DFT results

Crystal, Symmetry, Theory, Remark, Formation energy [eV atom⁻¹]
Ta2Ru2CN3, #25, DFT (r2SCAN), -, -0.33
LaLu3O6, #146, DFT (r2SCAN), -, -3.78
dipotassium tellurate, #139, r²SCAN+rVV10, doubtful: it includes the strain energy of another functional's geometry, -1.66
FrCs5H2F4, #12, DFT (r2SCAN), -, -1.98
RuSi4P4, #1, DFT (r2SCAN), -, -0.41
Mg5S4Se, I4/mmm, BEEF-vdW, -, -1.46
Ca2MgS3, P-3m1, vdW-DF-C09, -, -2.27
Ta8Si3C, #89, DFT (LDA), doubtful: it includes the strain energy of another functional's geometry, -0.40
BaY, P63/mmc, r²SCAN+SOC, -, 0.31
NaBi2TaO6, #146, DFT (LDA), doubtful: it includes the strain energy of another functional's geometry, -2.21
Na2SrSiO4, #121, RPA@r²SCAN, -, -2.73
TiPdGe, F-43m, DFT (r2SCAN), -, -0.68
vacancy-ordered double perovskite cesium hexachlorohafnate, -, SG4, -, -2.00
Ni6CoSb, P-6m2, SevenNet-l3i5 (machine-learned potential), -, -0.05
BaPbTi3O8, Cm, SevenNet-l3i5 (machine-learned potential), -, -2.77
KPt2P2, #139, hybrid DFT (HSE06), -, -0.53
MgCd4Se3S2, C2, hybrid DFT (HSE06), -, -0.91
Sn2Ge3S2Se3, #160, MACE-MPA-0 (machine-learned potential), -, -0.28
Sc3AsS2, Immm, DFT (r2SCAN), -, -1.99
β-BaZrP2O8, -, SevenNet-0+D3(BJ) (machine-learned potential), -, -2.90
FrCu3S2, #164, PET-MAD-S 1.6 (machine-learned potential), doubtful: it relaxed to a cell whose proportions differ from the given one's by over 8%, -0.58
LaPd5Sn2, #139, DFT (LDA), -, -0.55
Al4InP3Se3, #25, DFT (r2SCAN), -, -0.79
IrSbTe, #198, DFT (LDA), -, -0.33
BaMgO2, #152, vdW-DF-cx, doubtful: it includes the strain energy of another functional's geometry, -2.77
Ca4AsSeSCl, #119, DFT-PBEsol, -, -1.92
VMo2AlC2, P63/mmc, DFT-PBEsol, -, -0.35
bismuth oxytelluride, #139, RPA@r²SCAN, -, -0.98
MoVB4, Immm, DFT (r2SCAN), -, -0.52
magnesium orthostannate, #55, hybrid DFT (HSE06), doubtful: it includes the strain energy of another functional's geometry, -2.34
Au5Pt3, #123, DFT (r2SCAN), -, 0.04
Rh6Cu3SnSi2, #71, DFT (r2SCAN), -, -0.49